Calculated properties

When Ta on Ga's site in zinc-blende GaAs (F-43m) (charge +1, spin 1/2, about D2d symmetry, nucleus: As with 3 Ga at 2.48 to 2.50 Å and 1 Ta at 2.50 Å, 2.5 Å from the atom with the most spin, mean of 4 alike) is calculated with r2SCAN on HSE06 geometries (remark: the isotropic part lacks core polarization; in a test radical the isotropic part was over 25% off the all-electron value), the isotropic ⁷⁵As hyperfine coupling a is -35.2 MHz and the axial ⁷⁵As hyperfine coupling b (A∥ = a + 2b) is -3.02 MHz.